Simulation summary

compound  space group  system  theory  remark  result
Zn6S5Se  Pmm2  -  GGA-PBEsol  -  lowest optical phonon at the zone centre (negative if imaginary) 53.75 cm⁻¹; mean lattice thermal conductivity at 300 K 21.04 W/(m K); mean lattice thermal conductivity at 300 K with a single isotope of each element 22.32 W/(m K)
monoclinic CdN6  #5  ε_[100] = -2.4%, uniaxial  LDA  -  theoretical band gap 1.6 eV
TaAl2Cu  P4/mmm  -  GGA-PBEsol  -  resistivity times mean free path, ρλ (mean over directions) 15.30 10⁻¹⁶ Ω m²; resistivity times mean free path, ρλ (in the basal plane) 16.41 10⁻¹⁶ Ω m²; resistivity times mean free path, ρλ (along c) 13.48 10⁻¹⁶ Ω m²; Poisson's ratio (Hill average) 0.247; longitudinal speed of sound in a polycrystal 5.721 km/s; transverse speed of sound in a polycrystal 3.317 km/s
orthorhombic K4IBrCl2F4  #38  -4.5% equibiaxial strain in (001)  r²SCAN  -  lattice constant a 5.166 Å; lattice constant b 5.168 Å; lattice constant c 21.15 Å; density 3.000 g/cm³; mean distance to the nearest neighbour 2.435 Å; shortest distance from Cl to its first shell of neighbours 2.204 Å
triclinic SnAlAgTe3S  #1  -  GGA-PBEsol  doubtful  mean electronic relative permittivity 11.39; long-wavelength refractive index (mean over directions) 3.375
VCrIr3Mn3  P-6m2  +2% uniaxial strain along [11-20]  GGA-PBEsol  -  volume 12 Å³/atom
calcite-type ZnCO3  -  under 3 GPa  DD-RSH-CAM  -  theoretical band gap 8.4 eV
Ti2C  P-3m1  -  PET-OMAD-S (machine-learned potential)  -  formation energy -0.7 eV/atom